Calculated properties

compound  case  theory  remark  free carriers per dopant in the host bands
SnO2:Te (P42/mnm, 4.17% of the Sn sublattice, [Te] = 1.1×10²¹ cm⁻³)  non-SOC calculation, ordered array of neutral impurities, host at its undoped r2SCAN lattice constants  HSE06 on r2SCAN geometries  not checked against measurements; one dopant per cell can't show mixed charge states  0.00
bulk InAs (F-43m) in which 3.12% of the indium sites are occupied by yttrium (impurity density 5.6×10²⁰ cm⁻³)  periodically arranged neutral impurities, cell dimensions from r2SCAN+rVV10 for the undoped crystal, no spin-orbit interaction  DFT-r2SCAN  not checked against measurements  0.00
HfS2 (P-3m1) with V on 4.17% of the Hf sites (6.2×10²⁰ cm⁻³)  bulk layered crystal, periodic array of neutral dopants, at the undoped r2SCAN+rVV10 lattice, no spin-orbit coupling  r2SCAN on r2SCAN+rVV10 geometries  not checked against measurements; one dopant per cell can't show mixed charge states  0.00
Si3Ge (P-4m2) with a substitutional C concentration of 1.9×10²⁰/cm³ (1.56% of Ge lattice sites)  ordered alloy, periodically repeated neutral dopants, lattice constants fixed at the undoped r2SCAN values, no SOC  TASK on r2SCAN geometries  not checked against measurements  0.00